DFT results

When hexagonal SrIn [P63/mmc] is calculated with MS1, the energy relative to the R-3m structure is 19.76 meV/atom.